Cu3Se2 (R3m) by DFT (r2SCAN) -> mean Bader effective charge QB of Cu 0.45 e, mean Bader effective charge QB of Se -0.67 e
LaHf2Sn (Cmcm) by DFT (r2SCAN) -> mean Bader effective charge QB of La 1.28 e, mean Bader effective charge QB of Sn -1.90 e
Ta2V4Au3C3 (C2/c) by DFT (r2SCAN) -> mean Bader effective charge QB of Ta 1.68 e, mean Bader effective charge QB of V 1.33 e, mean Bader effective charge QB of Au -0.97 e, mean Bader effective charge QB of C -1.92 e
La2AlGe (P21/m) by DFT (r2SCAN) -> mean Bader effective charge QB of La 1.22 e, mean Bader effective charge QB of Al -0.40 e, mean Bader effective charge QB of Ge -2.04 e